Formula  Method  Remark  Result
amorphous zinc germanium indium tin oxide (Zn₀.₅Ge₀.₂₆In₀.₁₃Sn₀.₁₁O₁.₄₃₅)  r2SCAN with HSE06's shift  a learned potential made the glass  refractive index n at λ = 633 nm 1.959
amorphous In51Sn49 oxide  r2SCAN meta-GGA  a learned potential made the glass  static dielectric constant 16.1
amorphous Zr37La31Al25Si7 oxide  r2SCAN with HSE06's shift  a learned potential made the glass  calculated optical gap E_opt from Tauc extrapolation 5.36 eV; refractive index n at λ = 633 nm 1.991
amorphous Se-Ge-Sb (28 at.% Ge and 12 at.% Sb, balance Se)  r2SCAN with HSE06's shift  a learned potential made the glass; this method failed a lab check: Tauc gap, between like materials  calculated optical gap E_opt from Tauc extrapolation 1.45 eV
amorphous ITO (In:Sn = 84:16)  r2SCAN+rVV10  a learned potential made the glass  dens. 6.866 g/cm^3; tensile modulus 116 GPa; ⟨CN_cation⟩ 5.75; average bond length 2.153 Å; formation energy E_f -1.78 eV/atom
amorphous lanthanum hafnium aluminum titanium oxide (La₀.₃₁Hf₀.₂₈Al₀.₂₇Ti₀.₁₄O₁.₇₁)  r2SCAN with HSE06's shift  a learned potential made the glass  calculated optical gap E_opt from Tauc extrapolation 4.60 eV; refractive index n at λ = 633 nm 1.988
amorphous Zr47La30Y15Ba8 oxide  r2SCAN meta-GGA  a learned potential made the glass  static dielectric constant 22.4
Ti-Ta-Si glass (17 at.% Ta and 13 at.% Si, balance Ti)  r2SCAN meta-GGA  a learned potential made the glass  dens. 6.679 g/cm^3; average CN 12.1; average bond length 2.871 Å; formation energy E_f -0.118 eV/atom
amorphous tantalum lanthanum oxide (Ta₀.₇La₀.₃O₂.₂)  r2SCAN with HSE06's shift  a learned potential made the glass  calculated optical gap E_opt from Tauc extrapolation 4.89 eV; refractive index n at λ = 633 nm 2.092
B-Ti-Mg glass (33 at.% Ti and 32 at.% Mg, balance B)  r2SCAN meta-GGA  a learned potential made the glass  dens. 3.085 g/cm^3; average CN 11.3; average bond length 2.697 Å; formation energy E_f -0.173 eV/atom
amorphous Hf71La17Al12 oxynitride with 40% N  r2SCAN meta-GGA  a learned potential made the glass  static dielectric constant 21.2
amorphous Se-Ge-Te (27 at.% Ge and 14 at.% Te, balance Se)  r2SCAN+rVV10  a learned potential made the glass  dens. 4.433 g/cm^3; tensile modulus 16.6 GPa; average CN 2.54; average bond length 2.425 Å; formation energy E_f -0.141 eV/atom
amorphous SiN₀.₃₈₉ (ρ = 2.377 g/cm³)  r2SCAN+rVV10  a learned potential made the glass  tensile modulus 136 GPa; average bond length 2.103 Å; formation energy E_f -0.298 eV/atom; pressure P -3.3 GPa
amorphous Se-Ge-As (17 at.% Ge and 14 at.% As, balance Se)  r2SCAN with HSE06's shift  a learned potential made the glass; this method failed a lab check: Tauc gap, between like materials  calculated optical gap E_opt from Tauc extrapolation 1.81 eV
amorphous Al56B25Si19 oxide  r2SCAN with HSE06's shift  a learned potential made the glass  calculated optical gap E_opt from Tauc extrapolation 6.35 eV; refractive index n at λ = 633 nm 1.597
amorphous indium tin magnesium oxide (In₀.₅Sn₀.₂₉Mg₀.₂₁O₁.₅₄)  r2SCAN meta-GGA  a learned potential made the glass  static dielectric constant 15.5
amorphous Si79C16O5 at 2.169 g/cm³  r2SCAN+rVV10  a learned potential made the glass  tensile modulus 106 GPa; average bond length 2.207 Å; formation energy E_f 0.124 eV/atom; pressure P -4.6 GPa
amorphous zirconium niobium titanium oxide (Zr₀.₄₉Nb₀.₃₇Ti₀.₁₄O₂.₁₈₅)  r2SCAN meta-GGA  a learned potential made the glass  static dielectric constant 24.3
amorphous titanium niobium silicon oxide (Ti₀.₇₃Nb₀.₁₈Si₀.₀₉O₂.₀₉)  r2SCAN+rVV10  a learned potential made the glass  dens. 3.944 g/cm^3; tensile modulus 113 GPa; ⟨CN_cation⟩ 5.56; average bond length 1.927 Å; formation energy E_f -3.16 eV/atom
amorphous hafnium scandium oxide (Hf₀.₆₄Sc₀.₃₆O₁.₈₂)  r2SCAN+rVV10  a learned potential made the glass  dens. 7.635 g/cm^3; tensile modulus 137 GPa; ⟨CN_cation⟩ 6.19; average bond length 2.107 Å; formation energy E_f -3.75 eV/atom
W-Ni glass (38 at.% Ni, balance W)  r2SCAN meta-GGA  a learned potential made the glass  dens. 16.09 g/cm^3; average CN 12.5; average bond length 2.722 Å; formation energy E_f 0.256 eV/atom
amorphous silicon germanium magnesium oxide (Si₀.₇₁Ge₀.₂₁Mg₀.₀₈O₁.₉₂)  r2SCAN with HSE06's shift  a learned potential made the glass  calculated optical gap E_opt from Tauc extrapolation 5.48 eV; refractive index n at λ = 633 nm 1.515
amorphous hafnium aluminum niobium silicon oxide (Hf₀.₅₄Al₀.₂₁Nb₀.₁₆Si₀.₀₉O₁.₉₇₅)  r2SCAN with HSE06's shift  a learned potential made the glass  calculated optical gap E_opt from Tauc extrapolation 4.47 eV; refractive index n at λ = 633 nm 1.994
amorphous SiC₀.₀₅₃ (ρ = 2.349 g/cm³)  r2SCAN with HSE06's shift  a learned potential made the glass; this method failed a lab check: refractive index  refractive index n at λ = 633 nm 4.230
amorphous silicon aluminum zinc oxide (Si₀.₇₅Al₀.₁₄Zn₀.₁₁O₁.₈₂)  r2SCAN+rVV10  a learned potential made the glass  dens. 2.544 g/cm^3; tensile modulus 76.3 GPa; ⟨CN_cation⟩ 4.02; average bond length 1.680 Å; formation energy E_f -2.86 eV/atom
amorphous tantalum barium niobium oxide (Ta₀.₈₉Ba₀.₀₆Nb₀.₀₅O₂.₄₁)  r2SCAN+rVV10  a learned potential made the glass  dens. 7.290 g/cm^3; tensile modulus 86.1 GPa; ⟨CN_cation⟩ 5.91; average bond length 2.050 Å; formation energy E_f -3.04 eV/atom
amorphous aluminum silicon hafnium oxide (Al₀.₆₈Si₀.₂Hf₀.₁₂O₁.₆₆)  r2SCAN with HSE06's shift  a learned potential made the glass  calculated optical gap E_opt from Tauc extrapolation 6.11 eV; refractive index n at λ = 633 nm 1.697
amorphous Si64N36 at 2.550 g/cm³  r2SCAN meta-GGA  a learned potential made the glass  static dielectric constant 12.9
amorphous tin aluminum silicon zirconium oxide (Sn₀.₆₄Al₀.₂₂Si₀.₀₉Zr₀.₀₅O₁.₈₉)  r2SCAN meta-GGA  a learned potential made the glass  static dielectric constant 13.3
amorphous zirconium silicon yttrium oxide (Zr₀.₅Si₀.₃₇Y₀.₁₃O₁.₉₃₅)  r2SCAN meta-GGA  a learned potential made the glass  static dielectric constant 14.3
amorphous As-Se-Ag (35 at.% Se and 23 at.% Ag, balance As)  r2SCAN with HSE06's shift  a learned potential made the glass  refractive index n at λ = 1550 nm 4.218
amorphous silicon barium germanium oxide (Si₀.₇₃Ba₀.₁₇Ge₀.₁O₁.₈₃)  r2SCAN with HSE06's shift  a learned potential made the glass  calculated optical gap E_opt from Tauc extrapolation 6.17 eV; refractive index n at λ = 633 nm 1.557